DFT results

| crystal | system | method | remark | charge state with minimum formation energy at the GaAs VBM [e] | stable charge state for the Fermi level at the GaAs conduction band minimum [e] |
|---|---|---|---|---|---|
| near-interface arsenic vacancy in the Al$_2$O$_3$/Ga-terminated GaAs(001) stack | interface 1, upper (001) surface of GaAs, cation-terminated, adjoining Al$_2$O$_3$: site 4.7 Å within GaAs, bonded to 4 Ga | HISS | one site in one model; shallow levels aren't counted; a nearby site is lower; a lower state of another sort isn't counted; the defect moves or rebonds away from this site | 3 | -3 |
| interstitial H near the HfO$_2$/Ga-terminated GaAs(001) interface | 2.5 Å into the GaAs from interface 2, the lower cation-terminated (001) face of GaAs against HfO2, bonded to 1 As at charge +1, bonded to 1 Ga at charge -1 | HSE | one site in one model; shallow levels aren't counted; its depth differs with its charge | 1 | -1 |